Calculated properties

[GGA-PBEsol] wurtzite AlN with oxygen substituted on 6.25% of anion sites and a compensating cation-vacancy concentration of 2.08% of cation sites, (0001) film under -2% biaxial epitaxial strain, Al47N45O3 cell (remark: not checked against measurements): low-frequency dielectric constant for E ⊥ c, clamped cell = 7.78, static dielectric constant along c at fixed strain = 9.40
[HSE] La-substituted wurtzite Al0.83Sc0.17N (8.33% cation-site substitution), fully relaxed Al36Sc8La4N48 supercell, one special quasi-random structure: low-frequency dielectric constant for E ⊥ c, clamped cell = 10.05, static dielectric constant along c at fixed strain = 13.17
[r²SCAN+rVV10] wurtzite GaN with Yb on 25% of the cation sites, stress-free, one quasi-random Ga36Yb12N48 cell (remark: not checked against measurements): low-frequency dielectric constant for E ⊥ c, clamped cell = 10.41, static dielectric constant along c at fixed strain = 12.63
[r²SCAN+rVV10] wurtzite Al0.75Sc0.25N with Hf on 4.17% of the cation sites and C on 4.17% of the anion sites, fully relaxed Al34Sc12Hf2C2N46 supercell, one special quasi-random structure: low-frequency dielectric constant for E ⊥ c, clamped cell = 9.35, static dielectric constant along c at fixed strain = 13.63
[r²SCAN+rVV10] wurtzite GaN with Ca on 8.33% of the cation sites and Si on 8.33% of the cation sites, stress-free, one quasi-random Ga40Ca4Si4N48 cell (remark: not checked against measurements): low-frequency dielectric constant for E ⊥ c, clamped cell = 10.08, static dielectric constant along c at fixed strain = 11.01
[LDA] Lu-substituted wurtzite AlN (41.7% cation-site substitution), fully relaxed Al28Lu20N48 supercell, one special quasi-random structure: low-frequency dielectric constant for E ⊥ c, clamped cell = 9.93, static dielectric constant along c at fixed strain = 13.07
[HSE] wurtzite AlN with Ca on 12.5% of the cation sites and Sn on 12.5% of the cation sites, stress-free, one quasi-random Al36Ca6Sn6N48 cell: low-frequency dielectric constant for E ⊥ c, clamped cell = 8.92, static dielectric constant along c at fixed strain = 10.36
[GGA-PBEsol] Be-substituted wurtzite ZnO (41.7% cation-site substitution), fully relaxed Zn28Be20O48 supercell, one special quasi-random structure (remark: not checked against measurements): low-frequency dielectric constant for E ⊥ c, clamped cell = 9.31, static dielectric constant along c at fixed strain = 9.85
[HSE] wurtzite-structure Al0.67Sc0.33N containing 4.17 at.% zinc and 4.17 at.% hafnium relative to total cations, fully relaxed Al28Sc16Hf2Zn2N48 supercell, one special quasi-random structure: low-frequency dielectric constant for E ⊥ c, clamped cell = 9.53, static dielectric constant along c at fixed strain = 13.66
[r²SCAN] wurtzite AlN with Y on 41.7% of the cation sites, stress-free, one quasi-random Al28Y20N48 cell: low-frequency dielectric constant for E ⊥ c, clamped cell = 11.23, static dielectric constant along c at fixed strain = 14.46
[r²SCAN] wurtzite Al0.75Sc0.25N with Ca on 4.17% of the cation sites and O on 4.17% of the anion sites, fully relaxed Al34Sc12Ca2N46O2 supercell, one special quasi-random structure: low-frequency dielectric constant for E ⊥ c, clamped cell = 9.19, static dielectric constant along c at fixed strain = 12.46
[r²SCAN] In-substituted wurtzite AlN (33.3% cation-site substitution), (0001) film, 0% biaxial strain, one Al32In16N48 SQS (remark: not checked against measurements): low-frequency dielectric constant for E ⊥ c, clamped cell = 9.13, static dielectric constant along c at fixed strain = 10.49
[LDA] wurtzite-structure ZnO with 4.17% cation-site occupancy by titanium and 4.17% charge-compensating metal-site vacancies, fully relaxed Zn44Ti2O48 supercell, one special quasi-random structure (remark: not checked against measurements): low-frequency dielectric constant for E ⊥ c, clamped cell = 9.26, static dielectric constant along c at fixed strain = 10.65
[LDA] wurtzite AlN with Hf on 12.5% of the cation sites and compensating vacancies on 4.17% of the cation sites, stress-free, one quasi-random Al40Hf6N48 cell: low-frequency dielectric constant for E ⊥ c, clamped cell = 8.87, static dielectric constant along c at fixed strain = 13.86
[r²SCAN+rVV10] wurtzite-structure GaN containing 16.7 at.% zinc and 16.7 at.% germanium relative to total cations, fully relaxed Ga32Zn8Ge8N48 supercell, one special quasi-random structure (remark: not checked against measurements): low-frequency dielectric constant for E ⊥ c, clamped cell = 10.15, static dielectric constant along c at fixed strain = 11.10
[r²SCAN] wurtzite AlN with Sc on 27.1% of the cation sites, (0001) film at 0% biaxial strain, one quasi-random Al35Sc13N48 cell (remark: not checked against measurements): low-frequency dielectric constant for E ⊥ c, clamped cell = 9.17, static dielectric constant along c at fixed strain = 12.07
[HSE] wurtzite-structure GaN containing 4.17 at.% calcium and 4.17 at.% zirconium relative to total cations, fully relaxed Ga44Ca2Zr2N48 supercell, one special quasi-random structure (remark: not checked against measurements): low-frequency dielectric constant for E ⊥ c, clamped cell = 9.69, static dielectric constant along c at fixed strain = 11.16
[r²SCAN] wurtzite Al0.67Sc0.33N with Zn on 2.08% of the cation sites and O on 2.08% of the anion sites, fully relaxed Al31Sc16ZnN47O supercell, one special quasi-random structure: low-frequency dielectric constant for E ⊥ c, clamped cell = 9.46, static dielectric constant along c at fixed strain = 13.74
[r²SCAN+rVV10] wurtzite AlN with Gd on 33.3% of the cation sites, (0001) film at -3% biaxial strain, one quasi-random Al32Gd16N48 cell (remark: not checked against measurements): low-frequency dielectric constant for E ⊥ c, clamped cell = 11.12, static dielectric constant along c at fixed strain = 12.50
[r²SCAN] wurtzite-structure Al0.75Sc0.25N containing 2.08 at.% magnesium and 2.08 at.% hafnium relative to total cations, fully relaxed Al34Sc12HfMgN48 supercell, one special quasi-random structure: low-frequency dielectric constant for E ⊥ c, clamped cell = 9.21, static dielectric constant along c at fixed strain = 12.24
[r²SCAN] wurtzite-structure AlN containing 16.7 at.% zinc and 16.7 at.% silicon relative to total cations, (0001) film, +3% biaxial strain, one Al32Zn8Si8N48 SQS (remark: not checked against measurements): low-frequency dielectric constant for E ⊥ c, clamped cell = 9.46, static dielectric constant along c at fixed strain = 10.23
[r²SCAN+rVV10] wurtzite-structure AlN containing 8.33 at.% calcium and 8.33 at.% zirconium relative to total cations, (0001) film, 0% biaxial strain, one Al40Ca4Zr4N48 SQS (remark: not checked against measurements): low-frequency dielectric constant for E ⊥ c, clamped cell = 9.01, static dielectric constant along c at fixed strain = 11.29
[r²SCAN] wurtzite-structure GaN containing 33.3 at.% magnesium and 16.7 at.% tantalum relative to total cations, fully relaxed Ga24Mg16Ta8N48 supercell, one special quasi-random structure (remark: not checked against measurements): low-frequency dielectric constant for E ⊥ c, clamped cell = 10.49, static dielectric constant along c at fixed strain = 12.47
[HSE] wurtzite-structure GaN containing 12.5 at.% lithium and 12.5 at.% phosphorus relative to total cations, fully relaxed Ga36Li6P6N48 supercell, one special quasi-random structure (remark: not checked against measurements): low-frequency dielectric constant for E ⊥ c, clamped cell = 10.33, static dielectric constant along c at fixed strain = 12.69